Computed values

- Ca₈Cu₂O₉ in C2/m: HSE computed band-gap energy 3.51 eV
- GaHfSe₃ in P-3m1: r2SCANh computed band-gap energy 1.23 eV
- La12Cu11MnO36 in P-1: HSE computed band-gap energy 0.00 eV
- K₄Cu₂Te₂S in Pbcn: HSE computed band-gap energy 2.77 eV
- TlYO2 in R-3m: HSE computed band-gap energy 2.28 eV
- CdBeS₂ in Pca2₁: HSE computed band-gap energy 3.61 eV
- LaYO₃ (lanthanum yttriate) in Ibca: HSE computed band-gap energy 5.24 eV
- MgTi2O3 in R-3m: HSE computed band-gap energy 1.18 eV
- Ba3Sr3Mn4Cr2O18 in P321: HSE computed band-gap energy 0.57 eV
- W₃Se₅S in Cmc2₁: HSE06+D3 computed band-gap energy 1.17 eV
- ZnIn₂GeN₄ in I-4: DD-RSH-CAM with spin-orbit coupling computed band-gap energy 1.58 eV
- Ti₂TaC₃ in Cmmm: r²SCAN computed band-gap energy 0.00 eV